r2SCAN predicts that a magnesium interstitial defect in Ge (germanium) has a nearest-neighbour Mg–Ge distance, charge state +2 of 2.58 Å.